Calculated properties

GGA-PBEsol predicts that orthorhombic ZrNbSiGe [Pmm2, orthorhombic] has a volume of 17.0 A^3/atom.
SevenNet-l3i5 (machine-learned potential) gives GaAlS3 [R-3] a frequency of the lowest Γ-point optical mode (negative values denote imaginary frequencies) of 74.42 1/cm.
PET-OMAD-S (machine-learned potential) predicts that orthorhombic ordered Sn0.1Si0.4Ge0.5 [Imm2, orthorhombic] (+1% isotropic strain within the (001) plane) has a volume of 22.7 A^3/atom.
GGA-PBEsol gives 4H diamond (carbon) (+0.8% uniaxial strain parallel to [0001]) a cell parameter a of 2.507 Å, a lattice constant c of 8.337 Å, a crystallographic density D_x of 3.517 g/cc, an average nearest-neighbor distance of 1.539 Å, a shortest C nearest-neighbour distance of 1.539 Å and a longest C bond length in the first coordination shell of 1.574 Å. Experimentally, unstrained C (lonsdaleite, P63/mmc) has a density of 3.51 g/cm³.